Computed values

Crystal & System & Functional & Remark & log10 of the Eyring rate constant per bond (s⁻¹) at 80 °C and 1 M preassociated etchant \\
\hline
the aqueous oxidation of the Si-H bond of SiH2(GeH3)-H (a cluster model of SiGe) by H2O2 with HF & 3 further explicit waters, etchant at 1 mol/L, its parts already together, multistep oxidation & PBE0-D3(BJ)/SMD//B3LYP-D4 & this method missed its lab check; the change with temperature is unreliable & -7.0 \\